Calculated properties

When substitutional Ta on the Hf site next to substitutional La on the Hf site (Ta_Hf–La_Hf) in polar orthorhombic hafnium(IV) oxide (space group Pca2_1, No. 29) (charge +1, spin 1/2, about C1 symmetry, nucleus: O with 1 O at 2.07 Å, 2 Hf at 2.08 to 2.09 Å and 1 La at 2.31 Å, with the most spin) is calculated with PBEsol on HSE06 geometries (remark: a lower, rearranged state exists; the electron may be partly the host's own), the isotropic ¹⁷O HFCC is -38.0 MHz, the anisotropic ¹⁷O hyperfine coupling constant b (A∥ = a + 2b) is -68.8 MHz, the electric quadrupole interaction constant eQV_zz/h of O-17 is -6.61 MHz and the Voronoi atomic spin population ρ is 0.429 electrons. We ran PBEsol on HSE06 geometries on interstitial Ni in α-Al2O3 (space group R-3c) (charge +3, spin 1/2, about Ci symmetry, nucleus: O with 1 Ni at 1.85 Å and 4 Al at 1.91 to 2.17 Å, 1.85 Å from the atom with the most spin, mean of 2 alike) and found that its isotropic ¹⁷O HFCC is -10.3 MHz, its anisotropic ¹⁷O hyperfine coupling constant b (A∥ = a + 2b) is -3.33 MHz, its electric quadrupole interaction constant eQV_zz/h of O-17 is -4.73 MHz and its Voronoi atomic spin population ρ is 0.011 electrons.